Computed values

compound	space group	functional	ρ [g/cc]	mean nearest-neighbour distance [Å]	cell length a [Å]	c [Å]	average distance from the K site to its 6 nearest neighbors [Å]
KScSe₂	R3̄m	r²SCAN	3.837	2.873	4.000	22.68	3.257